First-principles data

- PbO [Fm-3m]: optPBE-vdW G_H 38.40 GPa, VRH Young's modulus 100.5 GPa, elastic constant C11 157.3 GPa, elastic constant C12 53.17 GPa, elastic constant C44 31.26 GPa, ν (Hill average) 0.309